Calculated properties

Crystal  Symmetry  Method  Result
RhHoSi  Pnma, no. 62  r²SCAN  imaginary dielectric function ε<sub>2</sub> (interband only) at 0.5 eV 35; imaginary dielectric function ε<sub>2</sub> (interband only) at 0.75 eV 33; imaginary dielectric function ε<sub>2</sub> (interband only) at 1 eV 32; imaginary dielectric function ε<sub>2</sub> (interband only) at 1.25 eV 23; imaginary dielectric function ε<sub>2</sub> (interband only) at 1.5 eV 18; imaginary dielectric function ε<sub>2</sub> (interband only) at 2 eV 13
MgRa<sub>2</sub>TeO<sub>6</sub>  Fm-3m, no. 225  HSE06  calculated VBM–CBM gap 3.57 eV
MnPdTeO6  P-31c  HSE06  maximum magnitude of the atomic-sphere moment μ(Mn) 4.29 μB
Sr2Ni2Ir  C2/c  r²SCAN  imaginary dielectric function ε<sub>2</sub> (interband only) at 3 eV 9.5; imaginary dielectric function ε<sub>2</sub> (interband only) at 5 eV 4.6
Au<sub>4</sub>Pt  I4/m, no. 87  r²SCAN  imaginary dielectric function ε<sub>2</sub> (interband only) at 3 eV 10; imaginary dielectric function ε<sub>2</sub> (interband only) at 5 eV 5.0
Hf2NbCo2  Immm  r²SCAN  calculated electronic band gap E<sub>g</sub> with SOC included 0.00 eV
C<sub>7</sub>H<sub>9</sub>N<sub>3</sub>S  P2<sub>1</sub>/c, no. 14  r2SCAN+rVV10  number of electrons in occupied 3p states per S atom 4.4; sulfur 3p band centre (filled states only, valence band top at zero) -1.20 eV
Ga<sub>4</sub>CaSr<sub>2</sub>  Immm, no. 71  r²SCAN  electronic DOS at the Fermi energy 0.55 per eV per atom